When ordered HgS0.5Se0.5 in R-3m is calculated with DFT (LDA), the elastic Debye temperature is 196.3 K.